Relaxed structures from a DFT study of gaseous P(NEt2)2(OH); name: bis(diethylamino)(hydroxy)phosphine

They can include metastable forms and fragments. An ion may have rearranged or come apart. Learned potentials proposed many of the starting structures.

The neutral form of P(NEt2)2(OH) (8 C, 21 H, 2 N, 1 O and 1 P atoms, singlet), relaxed in ωB97X-D3(BJ):
33
pbc="F F F"
P -0.019 1.223 -0.628
C 3.435 -0.311 -0.971
C 2.164 0.053 -1.733
N 0.963 -0.145 -0.92
C 0.307 -1.437 -1.092
C -0.549 -1.559 -2.355
H 3.538 0.337 -0.088
H 4.329 -0.192 -1.606
H 3.399 -1.357 -0.626
H 2.09 -0.543 -2.66
H 2.22 1.105 -2.054
H -0.317 -1.636 -0.208
H 1.092 -2.213 -1.094
H -1.376 -0.831 -2.338
H 0.044 -1.366 -3.263
H -0.982 -2.569 -2.441
C -3.16 -0.366 0.641
C -2.33 0.914 0.733
N -0.894 0.678 0.688
C -0.253 0.104 1.867
C -0.179 1.066 3.05
H -2.939 -1.055 1.472
H -2.954 -0.894 -0.302
H -4.237 -0.134 0.68
H -2.595 1.467 1.652
H -2.582 1.576 -0.111
H -0.78 -0.822 2.162
H 0.763 -0.194 1.569
H -1.179 1.379 3.391
H 0.388 1.966 2.77
H 0.327 0.587 3.904
O 1.221 2.115 0.034
H 1.047 3.051 -0.123

The cation of P(NEt2)2(OH) (8 C, 21 H, 2 N, 1 O and 1 P atoms, charge +1, doublet), relaxed in ωB97X-D3(BJ):
33
pbc="F F F"
P 0.386 1.121 -0.428
C 3 -1.053 -1.824
C 1.793 -0.251 -2.293
N 0.732 -0.245 -1.261
C -0.239 -1.353 -1.299
C -1.387 -1.11 -2.272
H 3.445 -0.599 -0.926
H 3.762 -1.071 -2.617
H 2.729 -2.095 -1.594
H 1.361 -0.67 -3.214
H 2.08 0.787 -2.511
H -0.616 -1.512 -0.279
H 0.333 -2.25 -1.58
H -1.99 -0.242 -1.96
H -1.02 -0.925 -3.293
H -2.046 -1.991 -2.304
C -2.848 0.208 1.34
C -1.83 1.307 1.071
N -0.454 0.788 0.91
C 0.181 0.06 2.032
C 0.32 0.904 3.29
H -2.661 -0.301 2.297
H -2.849 -0.545 0.538
H -3.855 0.648 1.396
H -1.838 2.052 1.881
H -2.085 1.846 0.145
H -0.413 -0.847 2.23
H 1.169 -0.278 1.686
H -0.659 1.197 3.699
H 0.904 1.816 3.093
H 0.841 0.325 4.067
O 1.858 1.667 -0.116
H 1.896 2.612 0.096

The neutral form of P(NEt2)(OH) (4 C, 11 H, 1 N, 1 O and 1 P atoms, doublet), relaxed in ωB97X-D3(BJ):
18
pbc="F F F"
P 0.05 1.485 1.587
C -0.947 0.926 -1.77
C 0.287 0.485 -0.984
N 0.013 0.27 0.435
C -0.569 -1.014 0.815
C 0.48 -2.112 0.97
H -0.702 1.067 -2.835
H -1.756 0.181 -1.705
H -1.332 1.879 -1.374
H 0.698 -0.449 -1.403
H 1.081 1.239 -1.067
H -1.109 -0.882 1.767
H -1.329 -1.306 0.068
H 1.04 -2.266 0.034
H 0.007 -3.07 1.243
H 1.201 -1.84 1.756
O 1.452 2.237 1.105
H 1.434 3.168 1.359

The cation of P(NEt2)(OH) (4 C, 11 H, 1 N, 1 O and 1 P atoms, charge +1, singlet), relaxed in ωB97X-D3(BJ):
18
pbc="F F F"
P 0.276 1.339 1.61
C -0.832 0.991 -1.729
C 0.361 0.415 -0.977
N 0.059 0.255 0.469
C -0.556 -1.034 0.9
C 0.445 -2.178 0.912
H -0.59 1.051 -2.8
H -1.725 0.357 -1.621
H -1.072 2.005 -1.377
H 0.632 -0.581 -1.351
H 1.243 1.061 -1.072
H -0.985 -0.881 1.904
H -1.397 -1.223 0.217
H 0.876 -2.367 -0.082
H -0.067 -3.099 1.23
H 1.264 -1.98 1.62
O 0.922 2.541 0.811
H 1.146 3.327 1.336

The anion of P(NEt2)(OH) (4 C, 11 H, 1 N, 1 O and 1 P atoms, charge -1, singlet), relaxed in ωB97X-D3(BJ):
18
pbc="F F F"
P 1.183 1.622 0.669
C -0.278 0.229 -2.169
C 0.833 -0.317 -1.262
N 0.705 0.024 0.148
C -0.412 -0.651 0.803
C -0.093 -1.031 2.246
H -0.101 -0.051 -3.224
H -1.266 -0.167 -1.876
H -0.317 1.325 -2.082
H 0.879 -1.423 -1.37
H 1.799 0.089 -1.6
H -1.336 -0.033 0.784
H -0.656 -1.572 0.236
H 0.732 -1.763 2.277
H -0.974 -1.466 2.752
H 0.233 -0.128 2.785
O -0.152 2.621 0.08
H -0.779 2.693 0.804
